| Crystal | Space group | System | Functional | Result |
|---|---|---|---|---|
| wurtzite BeO | P6_3mc, No. 186 | interstitial Zn (Zn_i) diffusion, q = +2 | HSE06 | migration energy in the (0 0 1) plane 1.15 eV |
| LaAlO3 | R-3c | Ge migration by the interstitial mechanism, rhombohedral, charge +4 | r2SCAN | migration energy barrier along the [1 2 -1] direction 1.35 eV; activation barrier for 3D migration (upper bound) 1.39 eV |
| CN3Ti4 | P2/c, No. 13 | (10-1) slab, outermost layer CN3Ti4, subsurface CN3Ti4 | r2SCAN | directionally averaged tensile surface stress 3.9 N/m |
| diamond (C) | - | N–Si complex (N_C–Si_C) | HSE06 | binding energy of the complex (positive if bound) for p-type limit, EF = Ev 1.25 eV; binding energy of the complex (positive if bound) for EF = Ev + Eg/2 1.25 eV; binding energy of the complex (positive if bound) for n-type limit, EF = Ec 1.69 eV; binding energy of the complex (positive if bound) for neutral defects 1.27 eV |